Simulation summary

Formula & Case & Functional & Remark & I 3d5/2 BE (vs. E$_F$, one-point calibration to experiment) [eV] \\
\hline
bare Mo(110) & I atom (bonded to Ti, and to 3 Mo of the surface; one of 2 alike) of intact adsorbed TiI4, coverage 0.89 per nm² & RPBE ΔSCF on r²SCAN+rVV10 geometries & its lab check passed, but had no case like this; partly dissociated, with a bond stretched by over 18%; at best metastable, as a reacted form is lower & 620.42 \\